DFT results

Ba₅Ga (110) (No. 123) (8.8 Å film) was studied in HSE06, where its calculated bandgap energy equals 0.0 eV.